Simulation summary

With HSE06, we obtain for HfPdCu (P4/nmm, no. 129) a bulk modulus of 148 GPa. With PBEsol, we obtain for MgY2Sc (P4/mmm) (remark: doubtful: it relaxed to a cell whose proportions differ from the given one's by over 8%) a bulk modulus of 44 GPa. With PBEsol, we obtain for Cu2InSb2 (P-3m1, no. 164) a bulk modulus of 63 GPa. Calculations on YbNi4Zn (F-43m, no. 216) with MACE-MPA-0 (machine-learned potential) yield a bulk modulus of 123 GPa. With PBEsol, we obtain for LuHfN (P-6m2, no. 187) a bulk modulus of 131 GPa. Calculations on Zn5NiO6 (C2/m, no. 12) with PET-OMat-S (machine-learned potential) yield a bulk modulus of 165 GPa. Calculations on Ni3Pd (I4/mmm, no. 139) with HSE06 yield a bulk modulus of 146 GPa. With PET-OMAD-S+D3(BJ) (machine-learned potential), we obtain for KAsS2 (P-3m1, no. 164) a bulk modulus of 52 GPa. Calculations on Sc3Pd2Ag (P4/mmm, no. 123) with PBEsol yield a bulk modulus of 111 GPa. With PBEsol, we obtain for Sc2O2S (P-3m1, no. 164) a bulk modulus of 149 GPa. Calculations on Sn2PbSi (C2, no. 5) with PBEsol yield a bulk modulus of 45 GPa. Calculations on NbNi6Sn (P4/mmm, no. 123) with HSE06 yield a bulk modulus of 201 GPa. With HSE06, we obtain for CdSbO2I (P2_1/m, no. 11) a bulk modulus of 51 GPa. Calculations on YNi4Ge (Cmmm, no. 65) with PBEsol yield a bulk modulus of 165 GPa. With PET-OMAD-S (machine-learned potential), we obtain for Ta3Ga2B2 (Immm, no. 71) a bulk modulus of 209 GPa. Calculations on AgLiHgSiS4 (I-4) with PBEsol yield a bulk modulus of 54 GPa.